Computed values

When an O atom (bonded to 2 In and 1 Zn; 3.71 Å from the defect) at an O vacancy (charge 0; the missing O was bonded to 1 Ga and 2 Zn; nearest metals Ga at 1.4 Å, Zn at 1.6 Å, Zn at 2.4 Å, Zn at 3.2 Å and In at 3.5 Å) in amorphous InGaZnO4 of low density (5.24 g/cm³) is calculated with DFT-r2SCAN (remark: not checked against measurements; a learned potential made the glass; with the core hole its sign may differ), the initial-state O 1s binding-energy shift (relative to its element's mean in the defect-free film) is -0.46 eV and the initial-state O 1s binding-energy shift (relative to the same atom without the defect) is 0.01 eV. When an O atom (bonded to 1 Ga and 2 Zn; 2.79 Å from the defect) at interstitial H (charge -1; as H on metal; nearest metals In at 1.8 Å, Ga at 2.4 Å, Zn at 2.6 Å, Zn at 2.7 Å and Ga at 3.3 Å) in amorphous In-Ga-Zn oxide (In:Ga:Zn = 1:1:4) is calculated with DFT-r2SCAN (remark: not checked against measurements; a learned potential made the glass; usually not the lowest form at this charge; without the cell's charged background, about 0.2 eV higher per unit of positive charge; with the core hole its sign may differ), the initial-state O 1s binding-energy shift (relative to its element's mean in the defect-free film) is -0.46 eV and the initial-state O 1s binding-energy shift (relative to the same atom without the defect) is -0.08 eV. When an O atom (bonded to 2 In and 1 Ga; 1.72 Å from the defect) at interstitial H (charge -1; as a hydroxyl; nearest metals Zn at 2.4 Å, In at 2.5 Å, In at 2.6 Å, In at 2.9 Å and In at 3.1 Å) in amorphous oxide with a metal composition of In:Ga:Zn = 5:1:3 is calculated with DFT-r2SCAN (remark: not checked against measurements; a learned potential made the glass; it may ionize in a larger cell; metals trap two of the electrons, and in HSE06 such forms are almost never as stable as charge +1; includes a lasting rearrangement of the glass; without the cell's charged background, about 0.2 eV higher per unit of positive charge; with the core hole its sign may differ), the initial-state O 1s binding-energy shift (relative to its element's mean in the defect-free film) is 0.31 eV and the initial-state O 1s binding-energy shift (relative to the same atom without the defect) is 0.47 eV. When an O atom (bonded to 3 In; 3.78 Å from the defect) at an O vacancy holding two H (charge 0; as two H on metals; the missing O was bonded to 3 In and 1 Zn; nearest metals In at 2.0 Å, In at 2.2 Å, In at 2.3 Å, Zn at 3.1 Å and Ga at 3.6 Å) in amorphous oxide with a metal composition of In:Ga:Zn = 2:1:1 is calculated with DFT-r2SCAN (remark: not checked against measurements; a learned potential made the glass; with the core hole its sign may differ), the initial-state O 1s binding-energy shift (relative to its element's mean in the defect-free film) is -0.29 eV and the initial-state O 1s binding-energy shift (relative to the same atom without the defect) is 0.09 eV.